First-principles data

We ran r2SCAN on the magnesium gallium germanide Mg6GaGe2 [P-62m, no. 189] and found that its ΔEf is -0.20 eV/atom.

We ran r2SCAN on the strontium gallium arsenide SrGaAs [Pnma, no. 62] and found that its ΔEf is -0.96 eV/atom.

We ran r2SCAN on the hafnium nitride Hf5N4 [R-3m, no. 166] and found that its ΔEf is -1.68 eV/atom.

When the gadolinium molybdenum oxide Gd2MoO6 [C2/c, no. 15] is calculated with r2SCAN, the ΔEf is -3.15 eV/atom.

We ran r2SCAN on intermetallic ReMnIr6 [P4/mmm, no. 123] and found that its ΔEf is -0.24 eV/atom.

When AlSb3O6 [Cmc21] is calculated with r2SCAN+rVV10, the ΔEf is -1.76 eV/atom.

We ran r2SCAN on TcBe3 [P4/mmm] (no spin) and found that its ΔEf is -0.28 eV/atom.

When the copper molybdenum oxide Cu2MoO4 [P-1, no. 2] is calculated with r2SCAN, the ΔEf is -1.39 eV/atom.

We ran r2SCAN on SnZnCu2Te3Se [Cm, no. 8] and found that its ΔEf is -0.31 eV/atom.

We ran r2SCAN on Li2Mg2Ag5 [P-1] and found that its ΔEf is -0.15 eV/atom.

We ran r2SCAN on SmIO5 [C2/c] and found that its ΔEf is -1.59 eV/atom.

We ran r2SCAN on intermetallic Ta2V3Co [R-3m, no. 166] (nonmagnetic calculation) and found that its ΔEf is -0.15 eV/atom.